Compound  Space group  Case  Method  Minimum eigenvalue of the electron effective mass tensor at the HSE06 level [mₑ]  me* (HSE06, heaviest direction) [mₑ]  Assured HSE06 electron DOS effective mass [mₑ]  HSE06 conduction-band complexity factor  Assured electron complexity factor (HSE06)  Smallest HSE06 direct gap between the first and second conduction bands near the band edge [eV]
tetragonal GaSiO₃  I4₁/a  carriers: electrons  HSE06  1.73  3.65  1.93  0.9  0.9  0.11